Calculated properties

Zn4AuY [F-43m, cubic] by MACE-MPA-0 (machine-learned potential) (remark: without LO-TO splitting) => ω_max(Γ) 211 cm^-1
Ga2ZnCuY4 [R-3m, rhombohedral] by PET-OMat-S (machine-learned potential) (remark: without LO-TO splitting) => ω_max(Γ) 167 cm^-1
Mo2Co4VTa [P-4m2, tetragonal] by PET-OMat-S (machine-learned potential) (remark: without LO-TO splitting) => ω_max(Γ) 245 cm^-1
BiCoTa3 [P2_1/m, monoclinic] by PET-OMat-S (machine-learned potential) (remark: without LO-TO splitting) => ω_max(Γ) 336 cm^-1
BiCu2LaO2Se2 [P4mm, tetragonal] by MACE-MPA-0 (machine-learned potential) (remark: without LO-TO splitting) => ω_max(Γ) 377 cm^-1
BiAg2LaS4 [P2/m, monoclinic] by MACE-MPA-0 (machine-learned potential) (remark: without LO-TO splitting) => ω_max(Γ) 263 cm^-1
SnPbLi2 [F-43m, cubic] by GGA-PBEsol (remark: without LO-TO splitting) => ω_max(Γ) 227 cm^-1
ordered Mg0.75Cd0.25F2 [Cmmm, orthorhombic], (100) plane strained biaxially by -1.5% by GGA-PBEsol (remark: without LO-TO splitting) => ω_max(Γ) 541 cm^-1
Cd2Os2LaC [P4/mmm, tetragonal] by HSE (remark: without LO-TO splitting) => ω_max(Γ) 405 cm^-1
Cu6Co [C2/m, monoclinic] by GGA-PBEsol (remark: without LO-TO splitting) => ω_max(Γ) 272 cm^-1
Mg2GaVO6 [R3] by GGA-PBEsol (remark: without LO-TO splitting) => ω_max(Γ) 748 cm^-1
C18H10Cl2N2O4 [P2_1/c, monoclinic], under 3 GPa by r2SCAN+D3(BJ) (remark: without LO-TO splitting) => ω_max(Γ) 3275 cm^-1
RhSr3C3P2N [Pm, monoclinic] by SevenNet-l3i5 (machine-learned potential) (remark: without LO-TO splitting) => ω_max(Γ) 1689 cm^-1
Al4In3P4As3 [R3m, rhombohedral] by MACE-MPA-0 (machine-learned potential) (remark: without LO-TO splitting) => ω_max(Γ) 408 cm^-1
Ni4CoFe [P2_1/m, monoclinic] by PET-OMat-S (machine-learned potential) (remark: without LO-TO splitting) => ω_max(Γ) 277 cm^-1
Pd3Ir2Co [R32, rhombohedral] by SevenNet-0 (machine-learned potential) (remark: without LO-TO splitting) => ω_max(Γ) 192 cm^-1
Sn4C5 [C2/m, monoclinic] by GGA-PBEsol (remark: without LO-TO splitting) => ω_max(Γ) 653 cm^-1
CdAl5 [Pmma, orthorhombic] by PET-OMat-S (machine-learned potential) (remark: without LO-TO splitting) => ω_max(Γ) 277 cm^-1
AlGa2As2Sb [P3m1, trigonal] by GGA-PBEsol (remark: without LO-TO splitting) => ω_max(Γ) 369 cm^-1
MoSnS2Te2 [P-3m1] by BEEF-vdW (remark: without LO-TO splitting) => ω_max(Γ) 382 cm^-1
ScGaN2 [P3m1], at 1.5 GPa by GGA-PBEsol (remark: without LO-TO splitting) => ω_max(Γ) 623 cm^-1
Hf8Co [I4/mmm] by PET-OMat-S (machine-learned potential) (remark: without LO-TO splitting) => ω_max(Γ) 145 cm^-1
Cu4PdCa5 [P4/mmm, tetragonal] by PET-OMAD-S (machine-learned potential) (remark: without LO-TO splitting) => ω_max(Γ) 216 cm^-1
Cu2Rb2Cs2PAs [Pm, monoclinic] by PET-OMat-S (machine-learned potential) (remark: without LO-TO splitting) => ω_max(Γ) 323 cm^-1
InCo6Mn5 [Cmmm, orthorhombic] by SevenNet-l3i5 (machine-learned potential) (remark: without LO-TO splitting) => ω_max(Γ) 262 cm^-1
K2HgTiSe4 [I-42m] by MACE-MPA-0+D3(BJ) (machine-learned potential) (remark: without LO-TO splitting) => ω_max(Γ) 302 cm^-1
Cu6Ni5Mn [Immm, orthorhombic] by GGA-PBEsol (remark: without LO-TO splitting) => ω_max(Γ) 287 cm^-1
Cd2Pb5Se2Te5 [R3m, rhombohedral] by MACE-MPA-0 (machine-learned potential) (remark: without LO-TO splitting) => ω_max(Γ) 157 cm^-1
Pb4Ge7C5 [Pm, monoclinic] by PET-OMat-S (machine-learned potential) (remark: without LO-TO splitting) => ω_max(Γ) 1184 cm^-1
SnZr3N [Cmcm, orthorhombic] by HSE (remark: without LO-TO splitting) => ω_max(Γ) 519 cm^-1
Al3Nb5C [P6_3/mcm, hexagonal] by PET-OMAD-S (machine-learned potential) (remark: without LO-TO splitting) => ω_max(Γ) 662 cm^-1
MoW3S7Te [P3m1] by GFN1-xTB (tight binding) (remark: doubtful: it relaxed to a cell whose proportions differ from the given one's by over 8%; without LO-TO splitting) => ω_max(Γ) 448 cm^-1